formula; case; theory; remark; Ru 3d5/2 XPS peak shift in binding energy, referenced to Ru with 4 bonded O neighbours in RuO4 vapour [eV]
Si(110) slab with every first-layer Si singly terminated by H; "Ru atom (in HO4Ru; bonded to H and 4 O, and to 2 Si of the surface) of reacted RuO4 (split into HO3Ru (with H from the slab, on Si) and O (on Si)), θ = 0.80 nm⁻²"; PBEsol ΔSCF on r2SCAN+rVV10 geometries; "not checked against measurements; other products may be lower; less sure for a transition metal in a compound"; -9.75